DFT results

Formula	Space group	System	Method	Remark	Result
wurtzite GaN	P6_3mc, no. 186	H in an interstitial position neighboring interstitial N, charge +1, C1 symmetry, local vibrational mode: the 3rd highest of 7, mainly a stretch of N-N	r2SCAN	-	ω_harm 1272 1/cm; harmonic vibrational frequency with the defect's ¹⁴N replaced by ¹⁵N 1250 1/cm; harmonic LVM frequency (¹⁵N instead of ¹⁴N on one atom 1.34 Å away from the defect nitrogen) 1251 1/cm
SrTiO3 perovskite with 2 Nb on Ti sites and 1 strontium vacancy per 4 f.u.	-	lowest-energy configuration found, zero stress, space group C2, pseudocubic axes with a ≤ b ≤ c	LDA	not checked against measurements; omits the quantum motion that keeps real SrTiO3 non-polar; includes local shifts around the defects	average polar displacement of Ti along a 0.000 Å; b component of the average Ti polar displacement 0.000 Å; average c-axis polar displacement of titanium atoms 0.070 Å
gas-phase electron-impact dissociative ionization e + NbF2Cl → NbFCl⁺ + F + 2e	-	-	CCSD(T)//ωB97X-D3(BJ)	not checked against measurements	thermodynamic threshold energy at 0 K 14.04 eV
perovskite-type CaTiO3 in which lanthanum replaces 2 of the calcium atoms and scandium replaces 2 of the titanium atoms in 8 formula units	-	one SQS supercell relaxed to zero stress, P1 symmetry, pseudocubic a ≤ b ≤ c	r2SCAN+rVV10	not checked against measurements; the perovskite cell's tilts and polarity may come from its cation order	⟨B–X–B⟩ angle (B = octahedral cation, X = bridging anion) 153.0 degrees; max(abs(α − 90°), abs(β − 90°), abs(γ − 90°)) 0.7 degrees
Pt2Mo3N	P4_132, no. 213	structure optimized with r2SCAN	r2SCAN + Boltzmann transport with a constant mean free path	this method missed its lab check; the bands' parts of the mean Hall coefficient nearly cancel, so unequal scattering could change even its sign	ordinary RH (295 K, B → 0) -2.72 ×10⁻¹⁰ m³/C
grain boundary diffusion of Cr along the Σ5 (310)[001] symmetric tilt grain boundary in fcc Au	-	-	r2SCAN	this method missed its lab check; may depend on the cell's width; metastable, as the host can rebuild around the defect	energy of the segregated solute minus that at its most stable site in bulk Au -0.01 eV
amorphous 1:1:4 indium-gallium-zinc oxide	-	O atom (bonded to 1 In, 1 Ga and 1 Zn; 2.83 Å from the defect) at an O vacancy (charge +2; the missing O was bonded to 1 In and 3 Zn; nearest metals Zn at 2.4 Å, Zn at 2.4 Å, Zn at 2.4 Å, In at 2.6 Å and Zn at 3.1 Å)	LAK on r2SCAN geometries	such values missed their lab check; a learned potential made the glass; includes a lasting rearrangement of the glass	¹⁷O QCC (C_Q) 3.76 MHz
bare Ir(111) surface	-	C atom (bonded to 3 H and C; C-C 1.51 Å) of intact adsorbed acetylacetone (enol), surface concentration Γ = 0.98 nm⁻²	RPBE ΔSCF on r2SCAN+rVV10 geometries	not checked against measurements	core-level C 1s binding-energy shift (relative to C bonded to 3 H and C in gaseous Hacac, 1.50 Å from its heavy neighbour, after adding the adsorbate-free surface's work function) -1.28 eV
amorphous oxide of Ga and Zn in the atomic ratio 1:1	-	Ga atom (bonded to 5 O; 3.25 Å from the defect) at interstitial H (charge -1; as H on metal; nearest metals Zn at 1.7 Å, Zn at 1.8 Å, Ga at 2.5 Å, Zn at 3.1 Å and Ga at 3.3 Å)	r2SCAN	not checked against measurements; a learned potential made the glass; usually not the lowest form at this charge; without the cell's charged background, about 0.2 eV higher per unit of positive charge; with the core hole its sign may differ	initial-state ΔBE(Ga 1s) vs. the Ga mean in the defect-free film -0.27 eV; initial-state Ga 1s core-level binding energy shift relative to the same atom in the defect-free structure -0.03 eV
bare W(110)	-	C atom (in C4H10Ga; bonded to 3 H and C; C-C 1.53 Å) of reacted GaEt3 (split into C4H10Ga (on W) and C2H5 (on W)), coverage 0.88 per nm²	PBEsol ΔSCF on r2SCAN+rVV10 geometries	its lab check passed, but had no case like this; other products may be lower; a charge-transfer final state, so the main line may lie higher	carbon 1s electron binding energy below the Fermi level after calibration against a single experimental peak 284.65 eV
beta-Ga2O3	C2/m	Cr on Ga's site, charge +1, spin 1, on the Ga site with 6 O at a mean 2.00 Å, about Cs symmetry, nucleus: Ga with 4 O at 1.82 to 1.89 Å, 3.32 Å from the atom with the most spin, mean of 2 alike	DD-PBE0 on HSE06 geometries	the isotropic part lacks core polarization	gallium-69 contact hyperfine constant 15.6 MHz; b(⁶⁹Ga) (axial hf term, A∥ = a + 2b) 1.24 MHz
freestanding HfO2 membrane with (001) faces and 6 cation layers, derived from the polar oIII polymorph (Pca2_1)	-	polar along c, 1×2 in-plane supercell, 2 ion pairs adsorbed (OH⁻ on the positive side, H⁺ on the negative side), 1 substitutional beryllium on hafnium sites and 1 oxygen vacancy per 52 Å² supercell, dopants in the cation plane nearest the positive polar surface	PBEsol on r2SCAN+rVV10 geometries	the same calculation in r2SCAN+rVV10 missed its lab check; includes a lasting rearrangement of the host; the doped film is only metastable with the dopants in the middle	segregation energy from the film's middle (negative if favorable) -1.138 eV per Be
gas-phase ion-pair formation e⁻ + Htfac → tfac⁺ (rearranged) + H⁻ + e⁻	-	parent molecule: trifluoroacetylacetone (enol), tfac: the neutral radical of the trifluoroacetylacetonato ligand	r2SCAN-D4//ωB97X-D3(BJ)	not checked against measurements	thermodynamic threshold energy at 0 K 12.26 eV
the reaction Mo(OH)* → Mo* + OH* on Mo/Si-terminated tetragonal MoSi2(110)	-	-	optB88-vdW//rev-vdW-DF2	the same calculation in rev-vdW-DF2 missed its lab check	activation energy from the adsorbed reactant 0.90 eV
neutral N atom interacting with a neutral Al atom in vacuum	-	CM-frame energies, classical scattering off the repulsive wall of the lowest electronic state found	scalar-relativistic CCSD(T)	not checked against measurements	momentum transfer cross-section σmt at a collision energy of 100 eV 1.85 Å²; momentum transfer cross-section σmt at a collision energy of 300 eV 0.922 Å²; momentum transfer cross-section σmt at a collision energy of 1000 eV 0.392 Å²; momentum transfer cross-section σmt at a collision energy of 3000 eV 0.146 Å²
gaseous ReI5	-	name: rhenium pentaiodide	binary-encounter-Bethe (BEB) theory on Hartree-Fock orbitals with an ωB97M-V threshold	not checked against measurements; its ionization threshold is unsure; Hartree-Fock's electronic state may differ from DFT's	peak electron-impact total ionization cross section (TICS) 29.8 Å²; electron kinetic energy at the ionisation cross-section peak (E_peak) 56 eV
2×1-reconstructed Si(100) with both atoms of each dimer terminated by one H apiece	-	reaction SiMe3(NMe2) → SiMe3* + NMe2* (opening one of the surface's Si-Si bonds; SiMe3(NMe2) = (dimethylamino)trimethylsilane), cell footprint 1.18 nm²	HSE06-D3(BJ)//r2SCAN+rVV10	r2SCAN+rVV10 missed its lab check on barriers	activation energy from the adsorbed state 2.03 eV; ΔE‡ relative to the separated reactants 1.48 eV
O vacancy in amorphous In–Ga–Zn–O with a cation ratio In:Ga:Zn of 1:2:1	-	number of atoms: 171, sample index: 4, Fermi level: CBM, reference: ½O2	r2SCAN	a learned potential made the glass; not checked against measurements; corrected for the glass's own relaxation	ΔEf(min) + ΔEm(long-range) for charge state +2 3.64 eV
monoclinic HfO2	-	Mn-for-Hf substitution, charge +1, spin 2, about C1 symmetry, nucleus: O with 1 Mn at 1.86 Å and 2 Hf at 2.08 Å, 1.86 Å from the atom with the most spin	r2SCAN on HSE06 geometries	the ground state is unsure; in a test radical the isotropic part was over 25% off the all-electron value	¹⁷O isotropic hyperfine coupling constant -0.33 MHz; A_dip(¹⁷O) (A∥ = A_iso + 2A_dip) 3.04 MHz
B-Ta2O5	C2/c, no. 15	Rh-for-Ta substitution	r2SCAN	-	d_min(Rh–O), q = 0 1.79 Å; displacement of Rh from the lattice site in charge state 0 0.14 Å; d_min(Rh–O), q = -1 1.89 Å; displacement of Rh from the lattice site in charge state -1 0.17 Å; d_min(Rh–O), q = -2 1.95 Å; displacement of Rh from the lattice site in charge state -2 0.18 Å
non-crystalline Si3N4 with 4.3 surface NH2 and 4.3 surface NH per square nanometer	-	reaction [C6H5S]* + MoO2Cl2 → Cl* + [C6H5S]MoO2Cl at a full inhibitor layer of benzenethiol (bound by PhSH + NH2* → C6H5S* + NH3; 3.4 per nm²), in-plane cell area 1.16 nm², pressure of the gas 10 Pa	transition-state theory on optB88-vdW//r2SCAN+rVV10	not checked against measurements; its edge-sharing tetrahedra may be unusually reactive; one patch of a glass that a learned potential made; the slab has a lower form; with estimated vibrations	log10 of the net rate per site in s⁻¹ at 250 °C, ignoring competing reactions -10.3; log10 of the net rate per site in s⁻¹ at 400 °C, ignoring competing reactions -8.3; log10 of the net rate per site in s⁻¹ at 550 °C, ignoring competing reactions -7.0
dissociation step *Mo(PF)F2 → *MoF2 + *PF on the (110) facet of Mo	-	-	harmonic transition-state theory on RPBE//rev-vdW-DF2	-	decadic logarithm of the forward rate coefficient in s⁻¹ at 200 °C 8.1; decadic logarithm of the forward rate coefficient in s⁻¹ at 300 °C 8.9; decadic logarithm of the forward rate coefficient in s⁻¹ at 400 °C 9.4; base-10 logarithm of the per-site reverse rate constant in s⁻¹ at 300 °C and unit coverages 7.3
gas-phase dissociative electron attachment e⁻ + Ru(C2Me2)(CO)4 → Ru(CO)4⁻ + MeC≡CMe	-	C2Me2: 2-butyne	ωB97M-V//ωB97X-D3(BJ)	not checked against measurements	thermodynamic threshold energy at 0 K -0.60 eV
metal-insulator-metal stack of monoclinic (010) HfO2 with (001) TiN electrodes and an additional oxygen dose of 3.7 × 10¹⁴ atoms/cm²	-	Hf atom (bonded to 7 O at 2.16 to 2.30 Å and 1 C at 2.25 Å; bonded to the added C; 3.1 Å into the monoclinic HfO2(010) from the electrode's outer plane) at C on O's site (2.2 Å into the monoclinic HfO2(010) from the electrode's outer plane) in a stack	LAK ΔSCF on r2SCAN geometries	atoms' shifts narrowly missed their lab check; one small model of the interface; without the defect, a final state screened by an electron from the metal, up to 1 eV under the poorly screened one; the frozen core made Hf's shifts 21% too large in test molecules	Hf 4f binding energy shift with respect to the same atom without the defect -0.51 eV
SiO2 on Si(001) (model 4)	-	Si atom (bonded to 3 O at 1.62 to 1.64 Å and 1 Si at 2.36 Å; 1.1 Å into the amorphous SiO2 from the interface) in a stack	HSE06 ΔSCF	atoms' shifts narrowly missed their lab check; one small model of the interface; the frozen core made Si's shifts 12% too large in test molecules; includes this model's interface dipole	Si 2p core-level shift with respect to the mean binding energy in the silicon interior 2.62 eV
gas-phase dissociative electron attachment e⁻ + AlCpCl → AlCl⁻ + Cp	-	-	ωB97M-V//ωB97X-D3(BJ)	not checked against measurements	thermodynamic threshold energy at 0 K 1.44 eV
amorphous 3:1:2 indium-gallium-zinc oxide	-	O atom (bonded to 1 In, 1 Ga and 2 Zn; 3.50 Å from the defect) at interstitial H (charge -1; as a hydroxyl; nearest metals Zn at 2.5 Å, Ga at 2.6 Å, Zn at 2.6 Å, Zn at 2.6 Å and In at 2.7 Å)	HSE06 on r2SCAN geometries	such values missed their lab check; a learned potential made the glass; it may ionize in a larger cell; metals trap two of the electrons, and in HSE06 such forms are almost never as stable as charge +1; includes a lasting rearrangement of the glass	¹⁷O QCC (C_Q) -3.50 MHz
the reaction CHCHCHCHCH* → CHCHCHCHC* + H* on Ru(0001)	-	-	RPBE//rev-vdW-DF2	-	activation energy from the adsorbed reactant 0.14 eV
monoclinic ZrO2	-	Cl-for-O substitution neighboring H in an interstitial position, lowest-energy structure taken separately for each charge	HSE06	not checked against measurements	(-/0) CTL above the VBM 4.96 eV; ∂(ε(0/-1) − E_VBM)/∂P 11 meV/GPa; pressure coefficient of the depth of the (0/-1) charge transition level below the conduction band edge -15 meV/GPa
bare Cu(111) surface	-	surface Cu atom (bonded to 9 Cu, and to Al of the adsorbate; level with the adsorbate-free surface's top heavy atom; one of 3 alike) beside intact adsorbed AlCl, surface concentration Γ = 1.14 nm⁻²	r2SCAN ΔSCF on r2SCAN+rVV10 geometries	its lab check passed, but had no case like this	copper 2p3/2 electron binding energy below the Fermi level after calibration against a single experimental peak 933.01 eV; Cu 2p3/2 core-level shift with respect to the substrate line 0.20 eV; initial-state term of ΔEB(Cu 2p3/2) relative to the substrate line 0.23 eV; Cu 2p3/2 final-state shift vs. the substrate line -0.03 eV
C adlayer on the mixed Al/Ru-terminated RuAl(110) surface	-	1.01 nm² of surface per periodic cell	optB88-vdW//rev-vdW-DF2	not checked against measurements; lies above a mixture of thinner and denser layers in rev-vdW-DF2	E_form per adsorbate (mean, 9.9 nm⁻², reference states CH4(g), H2(g)) 2.32 eV
amorphous SiO2 with 4.1 OH per 100 Å² of surface	-	reaction O-H* + HfCpCl3 → O-Hf(C5H5)Cl2* + HCl (HfCpCl3 = trichloro(cyclopentadienyl)hafnium) at a full inhibitor layer of acetic acid (bound by AcOH + OH* → C2H3O2* + H2O; 3.4 per nm²), cell footprint 1.45 nm²	optB88-vdW//r2SCAN+rVV10	not checked against measurements; one patch of a glass that a learned potential made; the slab has a lower form	reaction energy with the products still adsorbed, referenced to the separated reactants 0.46 eV